Relaxed structures from a DFT study of these cases:
- an O vacancy with added H and F near the interface of monoclinic HfO2(001) on amorphous SiO2
- an O vacancy near the interface of monoclinic HfO2(001) on amorphous SiO2

They can include metastable forms and reference structures, such as a clean host or a free molecule. Learned potentials proposed many of the starting structures, and made any amorphous part.

A periodic cell (FHHf50O177Si39, charge +1, net moment 1 μB), relaxed in HSE06:
268
Lattice="11.4649 0 0 0.1224 11.5557 0 0 0 26.6217" pbc="T T T"
O 10.503 1.839 0.107
O 0.529 4.086 0.053
O 2.892 8.646 0.105
O 7.954 8.836 0.096
O 3.459 11.332 0.091
O 1.187 6.744 0.23
O 6.177 4.151 0.303
O 2.798 2.306 0.511
O 9.652 5.318 0.516
O 0.606 9.322 0.519
O 7.471 0.274 0.61
Hf 5.709 11.412 0.643
O 5.463 7.024 0.771
Hf 3.553 6.79 0.968
Hf 10.013 9.028 0.969
Hf 0.796 2.247 1.212
Hf 7.774 4.505 1.239
Hf 9.137 0.802 1.399
Hf 4.739 3.199 1.371
Hf 2.421 10.115 1.549
Hf 0.136 5.596 1.578
Hf 6.833 8.012 1.664
O 1.208 0.33 1.781
O 8.329 2.705 1.818
O 3.635 4.906 1.769
O 5.863 9.753 1.884
O 10.645 7.37 2.012
O 5.486 1.47 2.359
O 10.141 10.71 2.405
O 0.92 3.794 2.537
O 7.759 6.189 2.456
O 3.299 8.379 2.58
O 10.837 1.763 2.737
O 8.628 8.69 2.721
O 6.321 4.043 2.82
O 1.696 6.288 2.817
O 3.862 10.98 2.793
O 3.556 2.865 3.224
O 10.329 5.13 3.223
O 8.151 0.574 3.276
O 1.256 9.754 3.27
O 5.907 7.608 3.489
Hf 0.23 0.018 3.645
Hf 7.159 2.31 3.67
Hf 2.641 4.633 3.679
Hf 9.51 6.988 3.701
Hf 4.856 9.372 3.738
Hf 3.985 1.073 4.02
Hf 10.872 3.37 4.141
Hf 1.783 7.951 4.119
Hf 8.685 10.325 4.09
Hf 6.332 5.713 4.155
O 1.95 0.81 4.414
O 8.87 3.046 4.518
O 4.336 5.423 4.471
O 6.675 10.052 4.465
O 11.242 7.572 4.576
O 5.875 1.341 5.035
O 1.314 3.66 5.089
O 8.227 5.956 5.109
O 10.561 10.575 5.052
O 3.659 8.275 5.162
O 11.166 1.489 5.338
O 6.618 3.806 5.376
O 2.082 6.103 5.404
O 8.973 8.411 5.381
O 4.398 10.742 5.354
O 3.611 2.07 5.903
O 10.509 4.427 5.938
O 1.384 9.001 5.915
O 8.3 11.346 5.919
O 5.974 6.633 6.04
Hf 1.61 1.767 6.268
Hf 8.498 4.087 6.324
Hf 3.948 6.401 6.347
Hf 10.877 8.655 6.332
Hf 6.305 11 6.281
Hf 9.925 0.443 6.707
Hf 5.336 2.781 6.697
Hf 3.124 9.684 6.734
Hf 0.779 5.104 6.752
Hf 7.713 7.382 6.772
O 2.153 11.47 7.046
O 4.377 4.566 7.113
O 6.752 9.175 7.121
O 9.024 2.281 7.165
O 11.344 6.902 7.258
O 10.895 10.305 7.65
O 6.233 1.086 7.659
O 1.646 3.406 7.685
O 8.581 5.7 7.751
O 4.024 7.993 7.773
O 0.122 1.311 7.947
O 4.807 10.558 7.939
O 7.042 3.657 7.969
O 2.458 5.97 8.019
O 9.369 8.218 8.061
O 8.832 0.096 8.528
O 4.312 2.47 8.54
O 2.021 9.32 8.507
O 11.148 4.748 8.591
O 6.672 7.082 8.665
Hf 7.923 1.899 8.883
Hf 3.35 4.263 8.922
Hf 5.694 8.854 8.925
Hf 1.117 11.132 8.867
Hf 10.263 6.556 9.069
Hf 4.721 0.635 9.275
Hf 0.144 2.935 9.325
Hf 7.123 5.251 9.384
Hf 2.506 7.57 9.43
Hf 9.386 9.85 9.358
O 2.73 0.299 9.67
O 5.119 4.954 9.812
O 7.402 9.563 9.778
O 9.65 2.366 9.941
O 0.541 7.189 9.968
O 2.076 3.162 10.209
O 11.244 10.188 10.215
O 6.614 0.865 10.26
O 8.978 5.412 10.342
O 4.416 7.808 10.412
O 0.486 1.046 10.522
O 7.36 3.345 10.496
O 5.135 10.253 10.538
O 2.84 5.595 10.609
O 9.726 7.972 10.808
O 4.36 1.65 11.087
O 2.141 8.921 11.094
O 11.228 3.92 11.163
O 8.993 10.95 11.184
Hf 2.345 1.448 11.432
Hf 9.232 3.729 11.541
O 6.747 6.194 11.489
Hf 4.739 5.93 11.585
Hf 7.048 10.501 11.628
Hf 10.582 0.177 11.717
Hf 0.173 8.303 11.736
Hf 6.187 2.243 11.777
Hf 3.877 9.396 11.883
Hf 1.593 4.432 12.015
F 2.861 11.148 12.289
O 5.119 3.956 12.436
Hf 8.389 7.094 12.444
O 7.492 8.835 12.469
O 1.487 6.986 12.601
O 11.386 10.158 12.715
O 7.239 0.692 12.882
O 9.695 1.654 12.904
O 2.708 2.888 12.938
O 7.691 3.099 13.012
O 9.396 5.057 13.035
O 4.049 7.682 12.977
O 5.316 10.642 13.066
O 3.31 5.357 13.195
O 0.664 0.702 13.318
O 10.509 7.197 13.254
O 4.982 1.783 13.611
Si 4.149 3.272 13.572
O 0.485 4.807 13.587
Si 2.75 6.836 13.571
Si 8.26 1.729 13.671
H 0.616 1.48 13.887
Si 10.636 5.657 13.923
O 1.682 9.483 14.14
Si 5.003 0.215 14.223
Si 0.597 10.773 14.243
O 7.981 6.861 14.379
O 3.574 0 14.884
O 10.598 10.547 14.96
O 4.08 3.713 15.072
O 2.449 7.208 15.114
O 8.13 1.689 15.283
O 6.062 0.22 15.425
O 10.489 5.408 15.518
Si 1.835 8.644 15.549
O 1.294 11.496 15.617
Si 8.137 7.357 15.895
O 9.157 8.613 15.924
Si 2.774 11.137 16.14
O 0.358 8.583 16.172
Si 10.459 9.49 16.18
Si 6.851 1.35 16.276
O 2.844 9.535 16.436
O 6.7 7.776 16.462
O 5.96 2.684 16.555
Si 4.606 3.588 16.582
O 4.79 5.118 17.023
O 8.698 6.3 17.012
Si 10.15 5.606 17.096
O 3.407 2.93 17.428
O 3.146 0.325 17.459
O 10.337 10.26 17.568
O 7.227 0.703 17.696
O 11.327 6.53 17.72
O 4.479 7.696 17.678
Si 5.992 8.284 17.805
O 6.269 9.866 17.859
O 2.458 6.013 18.028
Si 4.059 6.166 18.026
O 10.09 4.348 18.15
Si 2.95 1.673 18.323
O 1.402 1.757 18.742
Si 7.024 11.015 18.713
Si 1.061 6.316 18.785
Si 10.062 10.527 19.124
O 6.544 7.689 19.218
O 8.455 10.594 19.351
O 10.699 0.334 19.509
O 4.701 5.797 19.458
O 3.937 1.63 19.578
Si 10.683 4.254 19.692
O 0.619 5.072 19.716
O 1.254 7.643 19.659
Si 0.342 1.42 19.927
O 5.964 11.36 19.873
O 10.717 9.341 20.008
Si 6.012 6.466 20.124
O 10.969 2.76 20.189
O 7.225 5.427 20.295
Si 0.703 8.855 20.542
O 1.811 10.045 20.469
Si 4.79 0.759 20.629
O 9.683 4.877 20.797
O 1.19 0.923 21.227
O 5.744 1.763 21.437
Si 8.239 5 21.479
O 3.804 11.503 21.517
O 5.482 6.885 21.6
Si 2.211 11.165 21.586
O 5.194 4.234 22.022
O 7.705 3.57 22.082
O 0.555 8.418 22.094
Si 6.2 3.005 22.333
Si 5.027 5.727 22.634
O 8.246 6.161 22.635
O 1.757 10.546 23.032
O 3.533 5.857 23.16
Si 0.769 9.295 23.43
O 6.041 2.439 23.853
O 6.003 5.827 23.919
Si 7.402 6.597 23.965
O 10.81 9.804 23.973
O 7.142 8.164 24.23
O 10.15 0.691 24.33
O 11.21 2.991 24.421
O 1.727 4.62 24.371
O 8.306 10.403 24.487
O 3.528 1.426 24.582
Si 3.219 5.154 24.588
O 1.356 8.376 24.617
O 10.753 5.524 24.756
Si 9.829 10.759 24.801
Si 4.813 2.416 24.878
O 4.163 3.88 24.941
Si 0.337 4.351 25.063
Si 11.095 1.615 25.207
O 8.188 6.033 25.268
Si 7.297 9.402 25.272
O 1.135 1.098 25.684
O 5.969 10.191 25.701
O 3.434 6.181 25.755
Si 9.712 6.227 25.762
Si 2.773 1.102 25.978
O 10.167 7.731 26.015
Si 1.393 8.218 26.21
O 5.225 1.822 26.351
O 9.983 10.768 26.422

A periodic cell (FHHf50O177Si39, charge +1, net moment 1 μB), relaxed in HSE06:
268
Lattice="11.4649 0 0 0.1224 11.5557 0 0 0 26.6217" pbc="T T T"
O 10.508 1.844 0.109
O 0.522 4.096 0.061
O 2.903 8.66 0.107
O 7.956 8.837 0.082
O 3.465 11.346 0.088
O 1.206 6.753 0.244
O 6.193 4.164 0.298
O 2.81 2.322 0.512
O 9.644 5.336 0.499
O 0.614 9.333 0.526
O 7.48 0.271 0.627
Hf 5.717 11.418 0.638
O 5.477 7.029 0.772
Hf 3.566 6.802 0.966
Hf 10.019 9.039 0.963
Hf 0.805 2.263 1.211
Hf 7.786 4.517 1.24
Hf 9.149 0.812 1.402
Hf 4.755 3.212 1.365
Hf 2.434 10.131 1.55
Hf 0.146 5.611 1.579
Hf 6.845 8.023 1.66
O 1.219 0.344 1.777
O 8.335 2.713 1.809
O 3.649 4.92 1.766
O 5.87 9.759 1.876
O 10.655 7.384 2.007
O 5.503 1.488 2.358
O 10.158 10.724 2.408
O 0.939 3.809 2.539
O 7.776 6.204 2.458
O 3.314 8.394 2.582
O 10.852 1.784 2.736
O 8.641 8.707 2.715
O 6.334 4.062 2.817
O 1.708 6.304 2.821
O 3.881 11 2.786
O 3.58 2.886 3.225
O 10.355 5.156 3.23
O 8.181 0.598 3.295
O 1.28 9.777 3.276
O 5.925 7.627 3.491
Hf 0.25 0.039 3.642
Hf 7.182 2.334 3.666
Hf 2.665 4.654 3.677
Hf 9.529 7.011 3.699
Hf 4.872 9.39 3.734
Hf 4.011 1.092 4.014
Hf 10.899 3.391 4.141
Hf 1.805 7.97 4.122
Hf 8.705 10.338 4.089
Hf 6.355 5.733 4.153
O 1.973 0.84 4.405
O 8.89 3.106 4.482
O 4.358 5.449 4.47
O 6.691 10.08 4.452
O 11.261 7.605 4.57
O 5.904 1.36 5.035
O 1.345 3.689 5.092
O 8.251 5.98 5.107
O 10.584 10.599 5.051
O 3.684 8.3 5.167
O 11.188 1.516 5.33
O 4.414 10.766 5.348
O 6.638 3.829 5.37
O 2.111 6.137 5.405
O 8.994 8.433 5.376
O 3.641 2.09 5.903
O 1.409 9.024 5.923
O 8.325 11.321 5.937
O 10.543 4.43 5.958
O 6.004 6.652 6.043
Hf 1.638 1.792 6.258
Hf 8.522 4.113 6.313
Hf 3.979 6.434 6.346
Hf 10.898 8.692 6.328
Hf 6.326 11.018 6.27
Hf 9.941 0.475 6.694
Hf 5.366 2.804 6.689
Hf 3.144 9.718 6.737
Hf 0.815 5.144 6.751
Hf 7.745 7.402 6.772
O 2.163 11.495 7.033
O 8.958 2.26 7.061
O 4.407 4.589 7.108
O 6.766 9.186 7.104
O 11.381 6.947 7.243
O 6.26 1.106 7.658
O 1.699 3.433 7.69
O 8.629 5.724 7.743
O 10.93 10.342 7.653
O 4.048 8.027 7.778
O 0.148 1.359 7.933
O 4.84 10.586 7.931
O 7.071 3.695 7.972
O 2.504 6 8.022
O 9.404 8.264 8.068
O 4.353 2.499 8.543
O 2.057 9.373 8.536
O 8.907 0.169 8.555
O 11.256 4.836 8.601
O 6.713 7.105 8.668
Hf 7.957 1.954 8.87
Hf 3.403 4.29 8.915
Hf 5.737 8.878 8.915
Hf 1.107 11.174 8.864
Hf 10.309 6.607 9.07
Hf 4.798 0.658 9.255
Hf 0.208 2.996 9.29
Hf 7.199 5.278 9.388
Hf 2.545 7.608 9.43
Hf 9.436 9.905 9.378
O 2.764 0.362 9.619
O 9.678 2.682 9.665
O 5.17 4.98 9.807
O 7.436 9.61 9.755
O 0.586 7.205 9.999
O 11.284 10.255 10.226
O 6.66 0.919 10.271
O 2.118 3.22 10.262
O 9.036 5.515 10.339
O 4.476 7.837 10.412
O 0.513 1.142 10.55
O 7.392 3.396 10.547
O 5.165 10.287 10.527
O 2.908 5.662 10.596
O 9.789 8.051 10.837
O 4.405 1.637 11.073
O 2.182 8.886 11.14
O 11.34 3.981 11.172
O 8.986 11.012 11.179
Hf 2.418 1.422 11.341
Hf 9.296 3.703 11.524
O 6.799 6.202 11.49
Hf 4.824 5.936 11.576
Hf 7.063 10.505 11.63
Hf 10.534 0.285 11.799
Hf 6.252 2.247 11.837
Hf 0.216 8.336 11.779
Hf 3.942 9.377 11.884
Hf 1.584 4.683 11.969
F 2.887 11.137 12.17
Hf 8.457 7.101 12.415
O 7.488 8.82 12.427
O 5.158 3.955 12.463
O 1.577 6.858 12.574
O 11.358 10.163 12.712
O 2.604 2.963 12.773
O 7.1 0.625 12.976
O 7.971 2.869 12.977
O 9.42 5.068 13.017
O 4.109 7.638 12.97
O 5.25 10.606 13.089
O 3.386 5.305 13.237
O 0.766 0.66 13.311
O 10.586 7.187 13.255
O 9.678 0.9 13.538
Si 4.031 3.328 13.515
O 4.9 1.817 13.553
O 0.512 4.803 13.607
Si 2.834 6.802 13.595
Si 8.251 1.492 13.831
H 0.739 1.397 13.934
Si 10.65 5.642 13.935
O 1.633 9.398 14.118
Si 4.911 0.25 14.182
Si 0.534 10.703 14.234
O 8.03 6.893 14.35
O 3.423 0.102 14.745
O 10.611 10.286 15.001
O 3.811 3.54 15.06
O 2.526 7.196 15.117
O 7.899 1.719 15.392
O 5.856 0.231 15.476
O 10.495 5.396 15.525
Si 1.902 8.635 15.556
O 1.208 11.427 15.622
Si 8.137 7.264 15.908
O 9.279 8.384 16.118
Si 2.736 11.183 16.058
Si 6.629 1.362 16.349
O 0.503 8.511 16.32
Si 10.545 9.334 16.289
O 2.948 9.588 16.328
O 6.708 7.772 16.428
O 5.735 2.693 16.608
Si 4.381 3.584 16.563
O 4.581 5.149 16.857
O 8.559 6.075 16.955
Si 10.068 5.519 17.093
O 3.121 0.406 17.35
O 3.225 3.016 17.526
O 4.433 7.695 17.605
O 10.384 10.182 17.632
O 7.022 0.725 17.767
O 11.152 6.517 17.777
Si 5.952 8.263 17.755
O 6.195 9.846 17.841
Si 3.954 6.182 17.941
O 2.347 6.097 17.987
O 10.081 4.242 18.122
Si 2.867 1.663 18.326
Si 6.924 10.983 18.73
O 1.328 1.644 18.77
Si 0.952 6.328 18.774
O 6.491 7.645 19.16
Si 9.997 10.497 19.155
O 4.65 5.747 19.333
O 8.383 10.568 19.302
O 3.891 1.561 19.547
O 10.591 0.322 19.559
Si 10.655 4.214 19.673
O 0.586 5.044 19.686
O 1.134 7.641 19.669
O 5.89 11.262 19.934
Si 0.267 1.374 19.967
Si 5.941 6.415 20.044
O 10.618 9.343 20.107
O 10.944 2.743 20.226
O 7.155 5.383 20.243
O 1.737 10.028 20.493
Si 4.731 0.72 20.633
Si 0.619 8.843 20.581
O 9.63 4.871 20.735
O 1.11 0.893 21.274
O 5.691 1.748 21.408
Si 8.189 4.988 21.422
O 5.393 6.845 21.511
O 3.737 11.499 21.538
Si 2.151 11.145 21.609
O 7.668 3.559 22.041
O 5.154 4.215 22.014
O 0.52 8.384 22.129
Si 6.167 2.986 22.302
Si 4.995 5.72 22.599
O 8.209 6.168 22.561
O 1.729 10.522 23.06
O 3.514 5.853 23.16
Si 0.745 9.27 23.454
O 6.035 2.422 23.826
O 5.992 5.862 23.864
Si 7.402 6.612 23.911
O 10.791 9.785 24
O 7.153 8.18 24.201
O 10.165 0.691 24.328
O 11.198 3.004 24.427
O 1.747 4.59 24.396
O 8.299 10.428 24.492
O 3.53 1.442 24.582
Si 3.231 5.152 24.595
O 1.35 8.357 24.632
O 10.782 5.546 24.753
Si 9.825 10.768 24.808
Si 4.825 2.42 24.871
O 4.196 3.892 24.945
Si 0.342 4.357 25.068
Si 11.098 1.624 25.207
O 8.209 6.043 25.199
Si 7.297 9.407 25.26
O 1.143 1.119 25.686
Si 9.716 6.24 25.741
O 5.97 10.195 25.698
O 3.446 6.188 25.756
Si 2.779 1.118 25.978
O 10.173 7.74 26.015
Si 1.403 8.226 26.223
O 5.241 1.829 26.345
O 9.982 10.782 26.428

A periodic cell (FHHf50O177Si39), relaxed in HSE06:
268
Lattice="11.4649 0 0 0.1224 11.5557 0 0 0 26.6217" pbc="T T T"
O 0.528 4.096 0.045
O 10.497 1.843 0.097
O 2.878 8.661 0.086
O 7.937 8.848 0.094
O 3.451 11.339 0.086
O 1.186 6.75 0.21
O 6.145 4.168 0.299
O 2.779 2.313 0.504
O 9.628 5.308 0.515
O 0.586 9.319 0.506
O 7.454 0.265 0.617
O 5.454 7.028 0.748
Hf 5.686 11.418 0.66
Hf 3.544 6.796 0.931
Hf 9.993 9.029 0.962
Hf 0.781 2.246 1.214
Hf 7.746 4.503 1.238
Hf 9.12 0.806 1.399
Hf 4.715 3.208 1.381
Hf 2.399 10.114 1.548
Hf 0.122 5.601 1.577
Hf 6.813 8.011 1.667
O 1.191 0.331 1.776
O 8.298 2.699 1.8
O 3.604 4.92 1.751
O 5.833 9.744 1.871
O 10.621 7.368 1.996
O 5.46 1.464 2.352
O 10.12 10.705 2.391
O 0.897 3.789 2.535
O 7.735 6.182 2.453
O 3.272 8.366 2.562
O 10.814 1.76 2.729
O 8.607 8.684 2.709
O 6.291 4.035 2.814
O 1.658 6.281 2.826
O 3.842 10.975 2.783
O 3.528 2.865 3.215
O 10.32 5.133 3.22
O 8.142 0.576 3.281
O 1.238 9.751 3.264
O 5.878 7.596 3.482
Hf 0.203 0.013 3.647
Hf 7.132 2.305 3.674
Hf 2.608 4.631 3.689
Hf 9.484 6.982 3.698
Hf 4.821 9.361 3.739
Hf 3.956 1.067 4.022
Hf 10.846 3.367 4.147
Hf 1.758 7.946 4.126
Hf 8.653 10.314 4.091
Hf 6.302 5.703 4.163
O 1.923 0.797 4.413
O 6.639 10.054 4.438
O 8.841 3.068 4.483
O 4.308 5.402 4.474
O 11.215 7.574 4.559
O 5.846 1.329 5.021
O 10.533 10.569 5.043
O 1.294 3.653 5.095
O 8.203 5.945 5.105
O 3.632 8.264 5.158
O 11.141 1.483 5.327
O 4.361 10.733 5.343
O 6.586 3.788 5.37
O 2.058 6.093 5.412
O 8.941 8.395 5.361
O 3.58 2.063 5.891
O 1.351 8.992 5.915
O 8.267 11.292 5.924
O 10.485 4.393 5.951
O 5.945 6.595 6.041
Hf 1.579 1.752 6.28
Hf 8.464 4.069 6.329
Hf 10.839 8.634 6.333
Hf 6.265 10.975 6.28
Hf 3.919 6.37 6.368
Hf 9.888 0.434 6.703
Hf 5.304 2.762 6.704
Hf 3.09 9.672 6.746
Hf 0.755 5.086 6.778
Hf 7.692 7.353 6.778
O 8.926 2.234 7.082
O 4.346 4.542 7.141
O 6.683 9.121 7.067
O 2.133 11.466 7.058
O 11.31 6.88 7.228
O 6.183 1.062 7.634
O 1.632 3.374 7.713
O 10.869 10.285 7.651
O 8.561 5.663 7.755
O 3.982 7.968 7.767
O 0.086 1.303 7.935
O 4.77 10.531 7.922
O 7 3.639 7.971
O 2.44 5.933 8.041
O 9.339 8.201 8.022
O 8.837 0.111 8.519
O 4.247 2.427 8.53
O 1.993 9.31 8.52
O 11.154 4.745 8.603
O 6.646 7.039 8.668
Hf 7.885 1.889 8.876
Hf 5.666 8.814 8.905
Hf 1.051 11.125 8.879
Hf 3.305 4.21 8.957
Hf 10.215 6.532 9.07
Hf 4.682 0.604 9.282
Hf 0.11 2.923 9.358
Hf 7.097 5.209 9.428
Hf 2.471 7.558 9.444
Hf 9.383 9.845 9.351
O 2.674 0.228 9.708
O 7.384 9.569 9.661
O 9.601 2.539 9.77
O 5.074 4.878 9.852
O 0.527 7.127 9.929
O 6.56 0.858 10.208
O 11.259 10.141 10.233
O 2.018 3.122 10.313
O 8.932 5.453 10.386
O 4.414 7.751 10.408
O 0.408 1.015 10.541
O 7.314 3.311 10.517
O 5.122 10.211 10.489
O 2.813 5.579 10.635
O 9.694 7.95 10.727
O 4.281 1.575 11.082
O 8.961 10.921 11.119
O 11.252 3.918 11.212
O 2.139 8.857 11.15
Hf 2.258 1.302 11.45
O 6.687 6.076 11.518
Hf 9.179 3.585 11.607
Hf 4.707 5.83 11.643
Hf 7.039 10.44 11.562
Hf 0.108 8.25 11.735
Hf 6.16 2.182 11.808
Hf 3.929 9.307 11.864
Hf 10.709 11.511 11.892
Hf 1.519 4.598 12.043
Hf 8.403 7.011 12.338
O 7.432 8.706 12.29
F 3.056 11.109 12.299
O 9.748 1.8 12.55
O 5.007 3.816 12.52
O 1.478 6.875 12.602
O 7.101 0.609 12.78
O 2.522 2.88 12.839
O 11.047 9.81 12.768
O 7.699 2.869 12.992
O 4.061 7.614 12.985
O 5.39 10.451 13.048
O 0.81 0.587 13.094
O 9.279 4.959 13.065
O 10.479 7.045 13.136
O 3.265 5.339 13.283
Si 8.424 1.398 13.581
O 4.731 1.538 13.6
Si 3.98 3.047 13.553
O 0.419 4.763 13.64
Si 2.741 6.838 13.604
H 9.09 0.029 13.758
Si 10.528 5.564 13.92
Si 5.107 0.012 14.223
O 1.738 9.806 14.24
O 8.104 6.97 14.333
Si 0.963 11.268 14.453
O 3.859 3.467 15.06
O 2.406 7.399 15.081
O 4.055 10.957 15.118
O 8.244 1.751 15.22
O 10.987 11.011 15.152
O 6.239 0.247 15.323
O 10.366 5.356 15.518
Si 1.701 8.793 15.527
O 9.063 9.117 15.516
O 1.696 0.454 15.63
Si 8.281 7.696 15.742
O 0.154 8.595 15.904
Si 10.458 9.739 16.008
Si 6.967 1.421 16.163
Si 3.002 11.125 16.308
O 6.008 2.735 16.387
O 6.827 7.918 16.389
Si 4.622 3.573 16.468
O 4.773 5.16 16.723
O 2.477 9.623 16.691
O 9.062 6.912 16.96
Si 10.257 5.834 17.055
O 3.57 2.986 17.532
O 0.181 6.517 17.523
O 10.313 10.219 17.524
O 3.475 0.336 17.581
O 7.234 0.803 17.643
O 4.617 7.71 17.604
Si 6.116 8.339 17.757
Si 4.229 6.155 17.884
O 6.319 9.927 17.861
O 2.652 6.022 18.116
O 10.013 4.682 18.211
Si 3.11 1.705 18.376
O 1.529 1.707 18.67
Si 1.214 6.359 18.745
Si 7.054 11.122 18.666
Si 10.087 10.577 19.064
O 5.019 5.66 19.201
O 6.677 7.706 19.156
O 8.489 10.713 19.321
O 10.768 0.375 19.397
O 1.294 7.714 19.6
O 3.979 1.753 19.717
Si 10.725 4.373 19.668
O 0.671 5.17 19.695
Si 0.409 1.463 19.817
O 5.985 11.438 19.834
O 11.041 2.828 19.968
Si 6.163 6.441 20.018
O 10.742 9.408 19.978
O 7.402 5.467 20.305
O 1.839 10.102 20.443
Si 0.731 8.91 20.497
Si 4.841 0.795 20.677
O 9.81 4.852 20.918
O 1.206 0.985 21.167
O 5.461 6.825 21.439
O 5.844 1.713 21.533
Si 8.342 5.02 21.537
O 3.826 11.526 21.528
Si 2.22 11.224 21.56
O 5.23 4.202 21.968
O 7.754 3.607 22.136
O 0.58 8.462 22.051
Si 6.255 3.013 22.368
Si 5.037 5.71 22.532
O 8.31 6.201 22.671
O 1.733 10.606 23.001
O 3.547 5.835 23.083
Si 0.764 9.335 23.397
O 6.006 5.856 23.817
O 6.066 2.504 23.904
O 10.793 9.822 23.934
Si 7.401 6.619 23.963
O 7.124 8.18 24.234
O 10.14 0.706 24.323
O 11.244 2.99 24.411
O 1.707 4.695 24.351
Si 3.219 5.191 24.54
O 8.293 10.414 24.479
O 3.533 1.446 24.581
O 1.343 8.418 24.594
O 10.709 5.504 24.752
Si 9.819 10.768 24.786
Si 4.808 2.449 24.892
O 4.135 3.904 24.921
Si 0.334 4.367 25.057
Si 11.098 1.618 25.2
O 8.145 6.037 25.284
Si 7.282 9.422 25.276
O 1.133 1.084 25.67
O 3.448 6.236 25.69
O 5.954 10.213 25.696
Si 9.681 6.218 25.765
Si 2.768 1.109 25.972
O 10.142 7.722 26.003
Si 1.382 8.23 26.189
O 5.206 1.843 26.362
O 9.976 10.767 26.404
